Calculated properties

Calculations on the gas-phase reaction Cr(CO)5(CNMe) → Cr(CO)4(CNMe) + CO (CNMe: methyl isocyanide) with a collision-limit estimate on PBE0-D3(BJ) (remark: not checked against measurements) yield a log10 of an upper bound on the high-pressure rate constant in s⁻¹ (200 °C) of -1.4, a log10 of an upper bound on the high-pressure rate constant in s⁻¹ (300 °C) of 2.1 and a log10 of an upper bound on the high-pressure rate constant in s⁻¹ (400 °C) of 4.6. Calculations on the gas-phase reaction LaCp2Ph → LaCp2 + Ph with a collision-limit estimate on ωB97M(2)//PBE0-D3(BJ) (remark: not checked against measurements) yield a log10 of an upper bound on the high-pressure rate constant in s⁻¹ (200 °C) of -17.1, a log10 of an upper bound on the high-pressure rate constant in s⁻¹ (300 °C) of -10.7 and a log10 of an upper bound on the high-pressure rate constant in s⁻¹ (400 °C) of -6.1. Calculations on the gas-phase reaction Nb(CF3)Cl4 → NbCl4 + CF3 with a collision-limit estimate on r²SCAN-D4//PBE0-D3(BJ) (remark: not checked against measurements) yield a log10 of an upper bound on the high-pressure rate constant in s⁻¹ (200 °C) of 3.4. With a collision-limit estimate on ωB97M-V//PBE0-D3(BJ), we obtain for the gas-phase reaction W(CO)5(CNMe) → W(CO)5 + CNMe (CNMe: methyl isocyanide) (remark: not checked against measurements) a log10 of an upper bound on the high-pressure rate constant in s⁻¹ (200 °C) of -4.6, a log10 of an upper bound on the high-pressure rate constant in s⁻¹ (300 °C) of -0.6 and a log10 of an upper bound on the high-pressure rate constant in s⁻¹ (400 °C) of 2.1. With a collision-limit estimate on ωB97M-V//PBE0-D3(BJ), we obtain for the gas-phase reaction Hf(OMe)4 → Hf(OMe)3 + OMe (remark: not checked against measurements) a log10 of an upper bound on the high-pressure rate constant in s⁻¹ (200 °C) of -33.3, a log10 of an upper bound on the high-pressure rate constant in s⁻¹ (300 °C) of -23.9 and a log10 of an upper bound on the high-pressure rate constant in s⁻¹ (400 °C) of -17.3. Calculations on the gas-phase reaction MgCp(NMe2) → MgCp + NMe2 with a collision-limit estimate on CCSD(T)//PBE0-D3(BJ) (remark: not checked against measurements) yield a log10 of an upper bound on the high-pressure rate constant in s⁻¹ (200 °C) of -13.5, a log10 of an upper bound on the high-pressure rate constant in s⁻¹ (300 °C) of -8.0 and a log10 of an upper bound on the high-pressure rate constant in s⁻¹ (400 °C) of -4.1. With a collision-limit estimate on PBE0-D3(BJ), we obtain for the gas-phase reaction CuCp(PMe3) → CuCp + PMe3 (remark: not checked against measurements) a log10 of an upper bound on the high-pressure rate constant in s⁻¹ (200 °C) of -7.0, a log10 of an upper bound on the high-pressure rate constant in s⁻¹ (300 °C) of -2.7 and a log10 of an upper bound on the high-pressure rate constant in s⁻¹ (400 °C) of 0.3. With a collision-limit estimate on CCSD(T)//PBE0-D3(BJ), we obtain for the gas-phase reaction HfBr(OMe)3 → Hf(OMe)3 + Br (remark: not checked against measurements) a log10 of an upper bound on the high-pressure rate constant in s⁻¹ (200 °C) of -32.5, a log10 of an upper bound on the high-pressure rate constant in s⁻¹ (300 °C) of -23.7 and a log10 of an upper bound on the high-pressure rate constant in s⁻¹ (400 °C) of -17.5. Calculations on the gas-phase reaction [AlH2Me]2 → 2 AlH2Me with a collision-limit estimate on r²SCAN-D4//PBE0-D3(BJ) (remark: not checked against measurements) yield a log10 of an upper bound on the high-pressure rate constant in s⁻¹ (200 °C) of 1.5, a log10 of an upper bound on the high-pressure rate constant in s⁻¹ (300 °C) of 4.5 and a log10 of an upper bound on the high-pressure rate constant in s⁻¹ (400 °C) of 6.6. Calculations on the gas-phase reaction WCl5(NMe2) → WCl5 + NMe2 with a collision-limit estimate on ωB97M-V//PBE0-D3(BJ) (remark: not checked against measurements; unsure, as CCSD(T) disagrees; spin-orbit coupling is treated only roughly) yield a log10 of an upper bound on the high-pressure rate constant in s⁻¹ (200 °C) of -0.3. With a collision-limit estimate on r²SCAN-D4//PBE0-D3(BJ), we obtain for the gas-phase reaction TiCl(OMe)3 → Ti(OMe)3 + Cl (remark: not checked against measurements) a log10 of an upper bound on the high-pressure rate constant in s⁻¹ (200 °C) of -31.2, a log10 of an upper bound on the high-pressure rate constant in s⁻¹ (300 °C) of -22.7 and a log10 of an upper bound on the high-pressure rate constant in s⁻¹ (400 °C) of -16.7. With a collision-limit estimate on PBE0-D3(BJ), we obtain for the gas-phase reaction [InMe2(OAc)]2 → 2 InMe2(OAc) (remark: not checked against measurements; at the collision or kT/h limit) a log10 of an upper bound on the high-pressure rate constant in s⁻¹ (400 °C) of 13.1. Calculations on the gas-phase reaction Zr(iPr)(OMe)3 → Zr(OMe)3 + iPr with a collision-limit estimate on ωB97M(2)//PBE0-D3(BJ) (remark: not checked against measurements) yield a log10 of an upper bound on the high-pressure rate constant in s⁻¹ (400 °C) of -0.3. Calculations on the gas-phase reaction [BMe2(OAc)]2 → 2 BMe2(OAc) with a collision-limit estimate on ωB97M(2)//PBE0-D3(BJ) (remark: not checked against measurements; at the collision or kT/h limit) yield a log10 of an upper bound on the high-pressure rate constant in s⁻¹ (200 °C) of 13.0. With a collision-limit estimate on ωB97M(2)//PBE0-D3(BJ), we obtain for the gas-phase reaction Co(triaz)2 → Co(triaz) + triaz (triaz: 1,3-diisopropyltriazenido) (remark: not checked against measurements; a ground state's spin is unsure) a log10 of an upper bound on the high-pressure rate constant in s⁻¹ (200 °C) of -20.9, a log10 of an upper bound on the high-pressure rate constant in s⁻¹ (300 °C) of -13.7 and a log10 of an upper bound on the high-pressure rate constant in s⁻¹ (400 °C) of -8.6.